An O atom (bonded to 2 Ga and 1 Zn; 3.20 Å from the defect) at an O vacancy holding one H (charge +1; as H on metal; the missing O was bonded to 2 Ga and 1 Zn; nearest metals Ga at 1.6 Å, Ga at 2.0 Å, Zn at 2.5 Å, Zn at 3.1 Å and Zn at 3.3 Å) in amorphous Ga-Zn oxide (Ga:Zn = 1:1) was studied in DFT (r2SCAN) (remark: not checked against measurements; a learned potential made the glass; without the cell's charged background, about 0.2 eV higher per unit of positive charge; with the core hole its sign may differ), where its initial-state O 1s binding energy relative to the average for oxygen in the defect-free film equals -0.68 eV and its initial-state O 1s core-level binding energy shift relative to the same atom in the defect-free structure equals 0.01 eV.
An O atom (bonded to 3 Zn; 3.26 Å from the defect) at an O vacancy holding one H (charge +1; as H on metal; the missing O was bonded to 5 Zn; nearest metals Zn at 1.9 Å, Zn at 2.3 Å, Zn at 2.3 Å, Zn at 2.4 Å and Zn at 2.7 Å) in amorphous GaZnO_x (Ga/Zn = 1/5) was studied in DFT (r2SCAN) (remark: not checked against measurements; a learned potential made the glass; without the cell's charged background, about 0.2 eV higher per unit of positive charge; with the core hole its sign may differ), where its initial-state O 1s binding energy relative to the average for oxygen in the defect-free film equals -0.46 eV and its initial-state O 1s core-level binding energy shift relative to the same atom in the defect-free structure equals -0.01 eV.
Within DFT (r2SCAN), an O atom (bonded to 2 In and 1 Zn; 2.86 Å from the defect) at two interstitial H from a split H2 (charge 0; as one H on metal and a hydroxyl; the metals nearest to either H are Zn at 1.6 Å, Zn at 1.7 Å, In at 2.6 Å, Zn at 2.6 Å and In at 2.6 Å) in amorphous InZnO_x (In/Zn = 2/1) (remark: not checked against measurements; a learned potential made the glass; with the core hole its sign may differ) is found to have an initial-state O 1s binding energy relative to the average for oxygen in the defect-free film of -0.23 eV and an initial-state O 1s core-level binding energy shift relative to the same atom in the defect-free structure of -0.05 eV.
An O atom (bonded to 2 In and 1 Ga; 3.77 Å from the defect) at interstitial H (charge -1; as H on metal; nearest metals In at 1.8 Å, Ga at 2.5 Å, Ga at 2.8 Å, Ga at 2.9 Å and Ga at 3.0 Å) in amorphous InGaO_x (In/Ga = 2/1) was studied in DFT (r2SCAN) (remark: not checked against measurements; a learned potential made the glass; usually not the lowest form at this charge; includes a lasting rearrangement of the glass; without the cell's charged background, about 0.2 eV higher per unit of positive charge; with the core hole its sign may differ), where its initial-state O 1s binding energy relative to the average for oxygen in the defect-free film equals -0.35 eV and its initial-state O 1s core-level binding energy shift relative to the same atom in the defect-free structure equals 0.09 eV.